DFT results

| Crystal | Space group | Method | C-site bond length averaged over the 4 nearest neighbours [Å] |
|---|---|---|---|
| CSi2O6 | C2 | PBEsol | 1.385 |